First-principles data

Q: What does HSE06 + spin-orbit coupling give for PbP7 in P21/c, no. 14?
A: The undoped Seebeck coefficient with scattering by density of states (600 K) is 841 μV/K and the undoped Seebeck coefficient with scattering by density of states (900 K) is 612 μV/K.

Q: What does r2SCAN + spin-orbit coupling give for Sn2Se3S in P-1 (remark: The undoped crystal's own electrons and holes change the coefficient by 10 μV/K or more up to 10¹⁸ per cm³ at 600 K and up to 10¹⁹ at 900 K, and the second set's often at heavier doping and lower temperature too. Those values, of which some even have their sign reversed, hang on the gap, and on giving electrons and holes the same relaxation time. r2SCAN usually makes a gap too narrow. HSE06 gives these bands a gap of 1.06 eV)?
A: The undoped Seebeck coefficient with scattering by density of states (600 K) is -615 μV/K and the undoped Seebeck coefficient with scattering by density of states (900 K) is -426 μV/K.

Task: estimate the r2SCAN + spin-orbit coupling result for CuAs3O8 in C2/m, no. 12 (remark: The undoped crystal's own electrons and holes change the coefficient by 10 μV/K or more up to 10²⁰ per cm³ at 300 K, up to 10²¹ at 600 K and up to 10²¹ at 900 K, and the second set's often at heavier doping and lower temperature too. Those values, of which some even have their sign reversed, hang on the gap, and on giving electrons and holes the same relaxation time. r2SCAN usually makes a gap too narrow. HSE06 gives these bands a gap of 0.96 eV; The holes are so heavy that they may hop rather than move in bands, which the calculation assumes).
Answer: undoped Seebeck coefficient with scattering by density of states (300 K) -233 μV/K, undoped Seebeck coefficient with scattering by density of states (600 K) -165 μV/K and undoped Seebeck coefficient with scattering by density of states (900 K) -136 μV/K

Task: estimate the HSE06 + spin-orbit coupling result for In4AsP3 in Amm2.
Answer: undoped Seebeck coefficient with scattering by density of states (600 K) -876 μV/K and undoped Seebeck coefficient with scattering by density of states (900 K) -575 μV/K